Computed values

compound & space group & case & theory & lowest Γ-point phonon frequency excluding acoustic modes (imaginary reported as negative) [cm^-1] \\
\hline
delafossite LaCuO2 & R-3m & +2% uniaxial strain along [11-20] & MACE-MPA-0 (machine-learned potential) & 108.7 \\
MgGa$_{2}$GeN$_{4}$ & I$\bar{4}$2m, tetragonal & uniaxially strained by -1.5% along [001] & PET-OMat-S (machine-learned potential) & 197.1 \\